r2SCAN predicts that the (110) surface of Co3Ir (Pm-3m) has a surface energy γ of 2.60 J/m^2.
r2SCANh gives triclinic Ag8Ga7SbSe8S8 (P1) a theoretical band gap including spin-orbit coupling of 1.74 eV, a D_calc of 5.21 g cm⁻³ and a decomposition energy ΔE_d (compound minus competing phases) of 38 meV atom⁻¹.
r2SCAN+rVV10 gives monoclinic Y2RhSi2 (C2/m) (spin polarization neglected) a D_calc of 5.74 g cm⁻³, a cohesive energy (E_coh) of 5.87 eV atom⁻¹ and a D(E_F) of 0.588 per eV per atom.
r2SCAN predicts that CuPt-ordered InGaP2 (R3m) has a bulk modulus of 75 GPa.